Simulation summary

| compound | symmetry | case | theory | remark | result |
|---|---|---|---|---|---|
| the gas-phase dissociative electron attachment e⁻ + WF4(NH2) → WF4 + NH2⁻ | - | - | ωB97M-V//ωB97X-D3(BJ) | not checked against measurements | thermochemical reaction threshold ΔE(0 K) 2.88 eV |
| Ti adatom on freestanding monolayer 1T-PtS₂ | - | - | r2SCAN+rVV10 + spin-orbit coupling | depends on the cell's size; the same atoms are lower as another defect; such values missed their lab check | acceptor ionization energy (−1/0) 2.59 eV; acceptor level (−1/0) below Ec -0.57 eV; CTL (0/-1) w.r.t. vacuum -4.01 eV |
| removal of one chlorine atom from an isolated MnCl₃ molecule to leave MnCl₂ | - | - | CCSD(T)//ωB97X-D3(BJ) | not checked against measurements | BDE(0 K) 1.51 eV |
| clean Mo(110) surface | - | reaction Ru(EtCp)2 → C14H17Ru* + H* (by C-H scission; Ru(EtCp)2 = bis(ethylcyclopentadienyl)ruthenium) at a full inhibitor layer of acetic acid (bound by AcOH → C2H3O* + O* + ½ H2; 3.9 per nm²), surface cell area 1.54 nm² | r2SCAN+rVV10 | - | Bader net atomic charge of the reacting Mo at the saddle point 0.40 e; Bader net atomic charge of the reacting C at the saddle point -0.37 e; Bader net atomic charge of the reacting H at the saddle point -0.14 e |
| C2/m β-Ga₂O₃ with 4.17% Hf-for-Ga substitution (1.6×10²¹ dopants per cm³) | - | neutral impurity under periodic boundary conditions, site surrounded by 6 O, site-symmetry group m (Cs), cell held at the undoped r2SCAN lattice, without spin-orbit coupling | TASK on r2SCAN geometries | the same calculation in HSE06 missed its lab check | calculated Eg(doped) − Eg(undoped), taken between host-like band edges 0.074 eV |
| amorphous Ga-Zn mixed oxide with a molar Ga-to-Zn ratio of 1:2 | - | Ga atom (bonded to 4 O; 3.65 Å from the defect) at an O vacancy holding one H (charge -1; as H on metal; the missing O was bonded to 2 Ga and 2 Zn; nearest metals Ga at 1.8 Å, Zn at 2.6 Å, Zn at 2.8 Å, Zn at 3.3 Å and Zn at 3.4 Å) | r²SCAN | such values missed their lab check; a learned potential made the glass; metals trap two of the electrons, and in HSE06 such forms are almost never as stable as charge +1; includes a lasting rearrangement of the glass | ⁷¹Ga quadrupolar coupling constant C_Q 19.6 MHz; EFG asymmetry parameter η 0.59 |
| gaseous Sc(SiH3)3 | - | name: tris(silyl)scandium | r2SCAN-D4//ωB97X-D3(BJ) | not checked against measurements | IE_v 8.20 eV; AIE (cation rearranges) 6.16 eV; vertical electron affinity EA_v 1.80 eV; AEA 2.15 eV; anion vertical detachment energy 2.29 eV |
| Al3Zr | I4/mmm | jump of one host Al atom into a neighboring Al vacancy, 2.93 Å jump with fractional vector -0.5, 0, 0.12, from the 4d Al site to the 4e Al site, D023 structure | r²SCAN | not checked against measurements | saddle-point energy relative to the initial state 1.18 eV; energy barrier for the reverse jump 0.63 eV |